crystal & symmetry & system & method & remark & result \\
\hline
single C atom inserted into amorphous Ti$_{42}$Si$_{8}$N$_{50}$ & - & mean over cells, no tunneling & PBEsol + harmonic transition-state theory on rescaled r2SCAN geometries and vibrations & not checked against measurements; the glass itself settled at a saddle, which makes this unsure; a site's energy may be too low, if the glass itself settled; for H in metallic glasses such barriers are mostly above the measured ones; a learned potential made the glass; may be off by several orders of magnitude & diffusion coefficient at 25 °C as log₁₀(D/(m²/s)) -64.5; diffusion coefficient at 100 °C as log₁₀(D/(m²/s)) -52.9; diffusion coefficient at 400 °C as log₁₀(D/(m²/s)) -32.2 \\
trinickel silicide & Pm-3m, no. 221 & diffusion of interstitial F & r2SCAN+rVV10 + harmonic transition-state theory on rescaled r2SCAN geometries and vibrations & not checked against measurements; most of the impurity would be trapped at vacancies, so a measured diffusivity would be lower & log₁₀[D(100 °C)/(m² s⁻¹)] -20.4; log₁₀[D(400 °C)/(m² s⁻¹)] -14.0; log₁₀[D(800 °C)/(m² s⁻¹)] -11.0; effective activation energy of diffusivity, −k$_{B}$ d(ln D)/d(1/T), at 400 °C 1.07 eV; log10 D$_{0}$ (D$_{0}$ in m²/s, T = 400 °C) -6.0 \\
iridium oxide & P4$_{2}$/mnm, no. 136 & diffusion of interstitial F, in the slowest direction, within the (001) plane & RPBE + harmonic transition-state theory on rescaled r2SCAN geometries and vibrations & not checked against measurements; most of the impurity would be trapped at vacancies, so a measured diffusivity would be lower & log₁₀[D(100 °C)/(m² s⁻¹)] -30.5; log₁₀[D(400 °C)/(m² s⁻¹)] -19.6; log₁₀[D(800 °C)/(m² s⁻¹)] -14.6; effective activation energy of diffusivity, −k$_{B}$ d(ln D)/d(1/T), at 400 °C 1.81 eV; log10 D$_{0}$ (D$_{0}$ in m²/s, T = 400 °C) -6.1 \\
Ni2Si & Pnma & H migration by the interstitial mechanism, no tunneling, in the slowest direction, along [100] & r2SCAN + harmonic transition-state theory & not checked against measurements; reaching this path from the most stable site may cost more & log₁₀[D(100 °C)/(m² s⁻¹)] -13.2; log₁₀[D(400 °C)/(m² s⁻¹)] -10.0; log₁₀[D(800 °C)/(m² s⁻¹)] -8.6; effective activation energy of diffusivity, −k$_{B}$ d(ln D)/d(1/T), at 400 °C 0.52 eV; log10 D$_{0}$ (D$_{0}$ in m²/s, T = 400 °C) -6.1 \\